With rev-vdW-DF2, we obtain for outward diffusive transport of C at the mixed Co–Si termination of CoSi(100) (1.3 C atoms/nm², from the most stable subsurface site within 2.15 Å of the surface to the most stable surface site) (remark: not checked against measurements) an overall barrier (without zero-point energy) of 0.00 eV, a zero-point correction to the barrier of -0.02 eV and a rate prefactor (300 °C) of 6.1e+12 s⁻¹.
With RPBE//rev-vdW-DF2, we obtain for the bond scission of adsorbed CH$_{3}$CH$_{2}$C(C)O that gives CH$_{3}$CHC(C)O* and H* on molybdenum (321) an activation barrier from the adsorbed reactant of 0.71 eV.
With RPBE on r2SCAN geometries, we obtain for the recoil ejection of SiCl from the surface of (2×1)-reconstructed silicon (100) surface with one chlorine atom bonded to each dimer atom (center-of-mass impulse on SiCl along the outward normal, with its Si atom 1.94 Å below the highest atom and 3 Si-Si bonds to the substrate, cell area 1.18 nm², T = 0 K) (remark: the same calculation in r2SCAN missed its lab check on differences between elements' cohesive energies) a frozen-atom removal energy (to take neutral SiCl far away with every atom frozen) of 5.38 eV.
Calculations on AbA/CaC/AcA/CaC/AbA-stacked 5-layer WS$_{2}$ (stacking order: bottom → top, anions: uppercase) with r2SCAN+rVV10 (remark: not checked against measurements) yield a theoretical band gap of 1.24 eV.
With one-shot HSE06 on r2SCAN+rVV10 orbitals and geometries, we obtain for a free-standing (111) film of 5 cation layers cut from cubic P-43m HfO2 (in-plane lattice relaxed, with areas as cut, bare, held to its symmetry) (remark: not checked against measurements; keeps its phase only while its symmetry is held; the k-mesh can miss a band edge) an electron affinity (from the bulk band edge, face with the higher vacuum level) of 2.51 eV and an electron affinity (from the bulk band edge, face with the lower vacuum level) of 1.92 eV.
Calculations on surface decomposition of SiI$_{3}$* to SiI$_{2}$* + I* on the Si termination of tetragonal-phase WSi$_{2}$(112) with rev-vdW-DF2 (remark: not checked against measurements; a pose with a barely broken bond is lower) yield a reaction energy (each species adsorbed separately) of -0.57 eV.
With r2SCAN-D4//ωB97X-D3(BJ), we obtain for the gas-phase dissociative ionization e⁻ + MoO(acac) → MoO + acac⁺ (rearranged) + 2 e⁻ (acac: acetylacetonato) (remark: not checked against measurements; a ground state's spin is unsure) a thermochemical threshold energy at 0 K of 13.45 eV.
With RPBE on rescaled rev-vdW-DF2 geometries, we obtain for the NiAl(110) slab with one Zn atom substituted at the Al site 4.2 Å below its Al/Ni-terminated surface (remark: the same calculation in rev-vdW-DF2 missed its lab check on pure metals) a substitution energy (Zn taken from solid Zn, Al returned to solid Al) of 0.77 eV.
Calculations on an As dangling bond (backed by one Al, one Ga and one In) near the interface of Al2O3 on As-terminated In0.5Ga0.5As(001) (1.0 Å into the In0.5Ga0.5As from interface 2, the lower As-terminated (001) face of In0.5Ga0.5As against Al2O3, total charge 0, reaction: As-H + H2O → As-OH + H2) with HISS (remark: one path at one site in one model; an end point may not be fully relaxed; the path dips below its start; not checked against measurements) yield an energy of the initial state relative to the neutral passivated site alone and H2O in the gas of -0.06 eV.
With RPBE + harmonic transition-state theory on rescaled rev-vdW-DF2 geometries and vibrations, we obtain for outward migration of carbon at Ru(10$\bar{1}$0) (C areal density 1.4 nm⁻², from the energetically preferred site 2.15–4.3 Å below the surface to that in the top 2.15 Å) a log10 of the rate constant in s⁻¹ (200 °C) of -3.2, a log10 of the rate constant in s⁻¹ (300 °C) of -0.3 and a log10 of the rate constant in s⁻¹ (400 °C) of 1.6.
Calculations on the reaction In* + 3 F* + 3 Hacac(g) → In vacancy + In(acac)3(g) + 3 HF(g) at a top In atom (originally bonded to 6 F) on InF$_{3}$(01$\bar{1}$2) slab (in-plane supercell area: 1.17 nm2) with ωB97M-V//r2SCAN+rVV10 (remark: r2SCAN+rVV10 missed its lab check on which materials etch) yield an overall reaction energy per atom removed of 3.08 eV.
Calculations on the gas-phase reaction TeMePh → TeMe + Ph with PBE0-D3(BJ) yield a Te-C distance to the leaving ligand in the reactant of 2.103 Å, a total Wiberg-Mayer bond order to the leaving ligand of 0.99, a relaxed force constant of the bond that breaks of 243 N/m, a Bader charge on the leaving ligand in the reactant of -0.30 e and an electronic dissociation energy to unrelaxed fragments of 303 kJ/mol.
Calculations on an O atom (bonded to 1 In, 1 Ga and 1 Zn; 3.54 Å from the defect) at interstitial H (charge +1; as a hydroxyl; nearest metals Zn at 2.5 Å, Zn at 2.5 Å, Zn at 2.5 Å, Ga at 3.2 Å and Ga at 3.2 Å) in amorphous In-Ga-Zn oxide (In:Ga:Zn = 1:2:1) with r²SCAN (remark: such values missed their lab check; a learned potential made the glass) yield a quadrupole coupling C_Q of ¹⁷O of 5.07 MHz and a field-gradient asymmetry η of 0.28.
With RPBE//rev-vdW-DF2, we obtain for PF3 adsorbed on Rh(111) precovered with 6.0 N per nm² (1.01 nm² cell) (remark: the same calculation in rev-vdW-DF2 missed its lab check on clean surfaces; the layer rearranges into a lower form than its reference) an adsorption energy (negative if bound) of -0.99 eV and a change in adsorption energy from the clean surface (positive if weaker) of 0.21 eV.
With HSE06, we obtain for O_i near the a-SiO$_{2}$/a-InGaZnO$_{4}$ interface (3.2 Å into the amorphous InGaZnO4 from interface 2, bonded to 2 In + 1 O at charge +1, bonded to 3 In + 1 Zn at charge -2) (remark: one site in one model; includes a wider rearrangement of the stack; this method missed its lab check) a transition level above valence band of amorphous InGaZnO4 (+1/0) of 1.53 eV, a transition level below conduction band of amorphous InGaZnO4 (+1/0) of 1.10 eV, a transition level above valence band of amorphous SiO2 (+1/0) of 2.70 eV and a transition level below conduction band of amorphous SiO2 (+1/0) of 4.78 eV.
With r2SCAN+rVV10//rev-vdW-DF2, we obtain for the reaction CH3CH2CH2* → CH3CHCH2* + H* on Al-terminated γ-TiAl(110) (remark: the same calculation in rev-vdW-DF2 missed its lab check; the slab's lower magnetic state isn't used) an activation barrier from the adsorbed reactant of 0.92 eV.